First-principles data

An O atom (bonded to 1 In and 2 Zn at 1.92 to 2.05 Å) in non-crystalline In–Ga–Zn oxide with [In]:[Ga]:[Zn] = 1:1:4 (quenched sample no. 6, free of defects) was studied in DFT-r2SCAN (remark: such values missed their lab check; a learned potential made the glass; the sign means little, as η is near 1), where its ¹⁷O quadrupole coupling C_Q (eQV_zz/h) equals -4.74 MHz and its quadrupole asymmetry parameter η equals 0.92.
An O atom (bonded to 3 Ga and 1 Zn at 1.85 to 2.45 Å) in amorphous Ga-Zn oxide (Ga:Zn = 5:1) (defect-free, quenched sample 3) was studied in HSE06 on r2SCAN geometries (remark: such values missed their lab check; a learned potential made the glass), where its ¹⁷O quadrupole coupling C_Q (eQV_zz/h) equals 4.10 MHz.